r2SCAN+U, without spin-orbit coupling, over all directions predicts that MoO6Sc2 [P321] has an electron effective mass of 2.09 m_e.
r2SCAN+rVV10, without spin-orbit coupling, over all directions predicts that Cr2InKO8 [R-3] has an electron effective mass of 3.07 m_e.
r2SCAN, without spin-orbit coupling, over all directions predicts that HgMgO2 [R-3m] has an electron effective mass of 0.48 m_e.
r2SCAN, over all directions predicts that Bi4GeS7 [C2/m] has an electron effective mass of 0.27 m_e.
r2SCAN, without spin-orbit coupling, over all directions predicts that BaO4Sr3 [Pm-3m] has an electron effective mass of 0.52 m_e.
HSE06 with spin-orbit coupling where it matters, over all directions gives B1 barium oxide an electron effective mass of 0.50 m_e. Experimentally, BaO (phase not stated) has an electron mass of 0.59 m_e (600 K, Hall mobility).
HSE06 with spin-orbit coupling where it matters, over all directions gives PZT 50/50 [I4mm] an electron effective mass of 0.37 m_e.
r2SCAN+rVV10 predicts that ZnIn2SnO6 [R3] has an electron effective mass of 0.21 m_e.
HSE06 with spin-orbit coupling where it matters, over all directions predicts that strontium orthostannate [P4_2/ncm] has an electron effective mass of 0.39 m_e.
HSE06 with spin-orbit coupling where it matters, over all directions predicts that Ba4In6O13 [Iba2] has an electron effective mass of 0.31 m_e.
r2SCAN+rVV10 predicts that β-hafnium molybdate [C2/c] has an electron effective mass of 2.13 m_e.
r2SCAN+rVV10 predicts that Ba3In2O5Cl2 [I4/mmm] has an electron effective mass of 0.34 m_e.
r2SCAN+rVV10 predicts that Cr3S5Tl [C2/m] has an electron effective mass of 2.15 m_e.
r2SCAN+rVV10, without spin-orbit coupling, over all directions gives SSeSn [P2_1/c] an electron effective mass of 0.30 m_e.
r2SCAN, without spin-orbit coupling, over all directions gives AlBS4Zn [I-4] an electron effective mass of 0.52 m_e.
HSE06 with spin-orbit coupling where it matters, over all directions predicts that thortveitite-type calcium pyroarsenate has an electron effective mass of 0.52 m_e.
r²SCAN gives monoclinic terbium oxyhydroxide an electron effective mass of 0.47 m_e.
r2SCAN, without spin-orbit coupling, over all directions gives Ag7PS6 [P2_13] an electron effective mass of 0.24 m_e.
r2SCAN, without spin-orbit coupling, over all directions predicts that KSbS2 [C2/c] has an electron effective mass of 0.65 m_e.
r2SCAN+rVV10 gives BaCaMoO6Sr [F-43m] an electron effective mass of 0.95 m_e.
r2SCAN, without spin-orbit coupling, over all directions gives Al2GeSe [I-42d] an electron effective mass of 0.41 m_e.
r2SCAN+rVV10, without spin-orbit coupling, over all directions predicts that Ge3P4 [P-43m] has an electron effective mass of 0.31 m_e.
HSE06 with spin-orbit coupling where it matters, over all directions gives CdO6Sb2 [P-31m] an electron effective mass of 0.28 m_e.
r2SCAN, without spin-orbit coupling, over all directions predicts that CsS2Tb [P6_3/mmc] has an electron effective mass of 0.51 m_e.